Simulation summary

Crystal & Method & IPA birefringence Δn(0) in the static limit & Variation of the optical absorption onset with polarisation [eV] & Long-wavelength refractive index (IPA) & IPA optical dielectric constant & Calculated absorption onset relative to the band gap [eV] \\
\hline
monoclinic Cu$_2$SiS$_3$ & an independent-particle absorption spectrum (r²SCAN, shifted to HSE06's gap) & 0.040 & 0.17 & 2.68 & 7.16 & 0.11 \\